First-principles data

Li2Br3 (lithium bromide) (R-3c) by PBE => DOS near EF (about ±0.2 eV) 1.176 states/eV per atom
Ru-Ir-Ni-Al compound RuIrNi2Al4 (R-3m) by PBE => formation enthalpy -0.73 eV per atom
Cu2Na2TeO6 (C2/m), [001] axis strained uniaxially by +1.5% by r2SCAN (remark: doubtful) => mh* (harmonic average over directions) 3.635 m0
Au-Ag-Sn compound Au2AgSn3 (R-3c), lattice fixed to that of Au2CuSn3 by LDA => DOS near EF (about ±0.4 eV) 0.344 states/eV per atom
ordered Mg0.5Zn0.5GeO2 (P3m1) by PBEsol => formation enthalpy -1.36 eV per atom
VBiS2Se2 (P3m1) by r2SCAN+rVV10 => DOS near EF (about ±0.2 eV) 0.377 states/eV per atom, spin polarisation in the vicinity of the Fermi level 26.57 %, highest spin moment of any atom 1.075 Bohr magnetons
ScGa4Al3N8 (Pm), -3% uniaxial strain along [100] by r2SCAN => volume per atom 11.2 Å³/atom
BiSb3SeTe5 (R3m), +2.25% shear deformation between [100] and [010] by PBE+D3(BJ) => average nearest-neighbor distance 2.997 Å, shortest Bi–X distance (X in the first shell) 2.883 Å, largest Bi–ligand distance in the first coordination shell 3.221 Å
AgBr (silver bromide) (F-43m) by HSE06@PBE => calculated bandgap energy 2.41 eV; vs observed: AgBr (NaCl structure, Fm-3m): band gap = 2.68 eV (indirect, at low temperature)
MgZnCl4 (C2/m), -1.6% biaxial strain in the (100) plane by PBE+D3(BJ) => electron band mass 0.47 m0
Bi2RuAlO6 (Fm-3m), at 8 GPa by PBE (remark: doubtful) => total magnetic moment per atom 0.00 μB/atom
PtNiTe2 (platinum nickel telluride) (R3m), under biaxial strain of +2.25% in the (0001) plane, other dimensions fixed by PBE+D3(BJ) => calculated bandgap energy 0.00 eV
Ga2Bi2As3Br3, 2D form by HSE06@PBE => calculated bandgap energy 1.31 eV
Rb2TaCl6 (rubidium tantalum chloride) (Fm-3m) by PBEsol (remark: without LO-TO splitting) => top zone-centre optical mode 343 cm^-1
NaBiRu2O6 (sodium bismuth ruthenium oxide) (P4mm) by RPBE => DOS near EF (about ±0.2 eV) 0.525 states/eV per atom
Li2CaGeO4 (I-42m), -1% biaxial strain in the (001) plane by PBEsol => calculated lowest direct bandgap 4.409 eV
InAl2P3 (indium aluminum phosphide) (R3) by GFN1-xTB (tight binding) => volume per atom 23.1 Å³/atom
Hg2Zn4Se5Te (P3m1) by r2SCAN => volume per atom 25.8 Å³/atom
ordered In0.2Ga0.6Al0.2P (R3m) by PBEsol => speed of sound (shear waves, polycrystal) 3.395 km/s, Debye temperature (elastic) 406.1 K
ordered Hf0.5Zr0.25Ti0.25O2 (Pmm2) by MACE-MPA-0 (machine-learned potential) => volume per atom 11.2 Å³/atom
ordered GaP0.25As0.75 (Amm2), [100] axis strained uniaxially by +3.6% by PBE => a 4.165 Å, b lattice parameter 8.038 Å, unit-cell parameter c 11.20 Å, D_calc 4.736 g/cm³, average nearest-neighbor distance 2.447 Å, shortest P–X distance (X in the first shell) 2.411 Å
LiAsNF (R3m) by SevenNet-0+D3(BJ) (machine-learned potential) (remark: doubtful: it relaxed to a cell whose proportions differ from the given one's by over 8%) => volume per atom 13.8 Å³/atom
SnZn4O5 (tin zinc oxide) (R3m) by MACE-MPA-0 (machine-learned potential) => volume per atom 13.5 Å³/atom
Y3BiO4Se2 (Amm2), +1% biaxial strain in the (010) plane by r2SCAN => largest Y–ligand distance in the first coordination shell 2.257 Å, out-of-plane strain ε⊥ for the (010) orientation -0.528 %